## clean Ru(0001), ordered monolayer of the alkyne C14H26 (R-C≡CH → RCC* + ½ H2, R = dodecyl), surface density 4.54 molecules per nm², 2 in each cell
r2SCAN+rVV10 on rev-vdW-DF2 geometries results
remark: this kind of calculation missed its lab check; such changes were mostly too negative
change in work function on coating: -1.42 eV

## clean Au(111), ordered monolayer of the thiol C8H18S (R-SH → RS* + ½ H2, R = octyl), surface density 4.58 molecules per nm², 1 in each cell
r2SCAN+rVV10 on rev-vdW-DF2 geometries results
remark: this kind of calculation missed its lab check; without the metal adatoms that real thiolates bind; such changes were mostly too negative; without the herringbone reconstruction
change in work function on coating: -1.34 eV

## bare TiN(100) surface, ordered monolayer of the phosphonic acid C12H27O3P (R-PO(OH)2 → RPO3H* + ½ H2, R = dodecyl), surface density 3.2 molecules per nm², 2 in each cell
rev-vdW-DF2 results
remark: this kind of calculation missed its lab check; such changes were mostly too negative
change in work function on coating: 0.32 eV

## bare rutile SnO2(110), ordered monolayer of the thiol C12H26S (R-SH → RS* + H*, R = dodecyl, H* on a surface anion), surface density 2.33 molecules per nm², 1 in each cell
rev-vdW-DF2 results
remark: this kind of calculation missed its lab check; sensitive to the slab's thickness; such changes were mostly too negative
change in work function on coating (the step in the vacuum level, with no band bending): -1.16 eV

## bare GaN(10-10) surface, ordered monolayer of the thiol C12H26S (R-SH → RS* + H*, R = dodecyl, H* on a surface anion), surface density 2.43 molecules per nm², 2 in each cell
optB88-vdW on rev-vdW-DF2 geometries results
remark: this kind of calculation missed its lab check; such changes were mostly too negative
change in work function on coating (the step in the vacuum level, with no band bending): -0.36 eV

## bare Ir(111), ordered monolayer of the thiol C12H26S (R-SH → RS* + ½ H2, R = dodecyl), 4.49 molecules per nm², 2 per cell
BEEF-vdW on rev-vdW-DF2 geometries results
remark: this kind of calculation missed its lab check; such changes were mostly too negative
change in work function on coating: -1.95 eV

## bare α-Al2O3(0001) slab, ordered monolayer of the phosphonic acid C18H39O3P (R-PO(OH)2 → RPO3H* + H*, R = octadecyl, H* on a surface anion), surface density 5.11 molecules per nm², 1 in each cell
BEEF-vdW on rev-vdW-DF2 geometries results
remark: this kind of calculation missed its lab check; such changes were mostly too negative; protons moved, so the layer isn't quite the equation's product; includes a rearrangement of the surface
change in work function on coating (the step in the vacuum level, with no band bending): -0.03 eV

## bare monoclinic HfO2(001), ordered monolayer of the carboxylic acid C3H6O2 (R-COOH → RCOO* + H*, R = ethyl, H* on a surface anion), 2.53 molecules per nm², 2 per cell
optB88-vdW on rev-vdW-DF2 geometries results
remark: this kind of calculation missed its lab check; such changes were mostly too negative; includes a rearrangement of the surface
change in work function on coating (the step in the vacuum level, with no band bending): -1.76 eV

## bare Cu(111), ordered monolayer of the thiol C6H5F9S (R-SH → RS* + ½ H2, R = 1H,1H,2H,2H-perfluorohexyl), 2.6 molecules per nm², 1 per cell
r2SCAN+rVV10 on rev-vdW-DF2 geometries results
remark: this kind of calculation missed its lab check; without the metal adatoms that real thiolates bind; such changes were mostly too negative
change in work function on coating: 0.22 eV

## bare Ta(110), ordered monolayer of the phosphonic acid C10H6F17O3P (R-PO(OH)2 → RPO3H* + ½ H2, R = 1H,1H,2H,2H-perfluorodecyl), 3.72 molecules per nm², 2 per cell
rev-vdW-DF2 results
remark: this kind of calculation missed its lab check; such changes were mostly too negative
change in work function on coating: -1.66 eV

## bare Cu2O(111) surface, ordered monolayer of the amine C8H19N (R-NH2 → RNH2*, R = octyl), surface density 3.23 molecules per nm², 1 in each cell
BEEF-vdW on rev-vdW-DF2 geometries results
remark: this kind of calculation missed its lab check; such changes were mostly too negative; a non-stoichiometric surface may be more stable; includes a rearrangement of the surface
change in work function on coating (the step in the vacuum level, with no band bending): -2.43 eV

## bare W(110), ordered monolayer of the thiol C6H5F9S (R-SH → RS* + ½ H2, R = 1H,1H,2H,2H-perfluorohexyl), 2.36 molecules per nm², 1 per cell
BEEF-vdW on rev-vdW-DF2 geometries results
remark: this kind of calculation missed its lab check; such changes were mostly too negative
change in work function on coating: -0.98 eV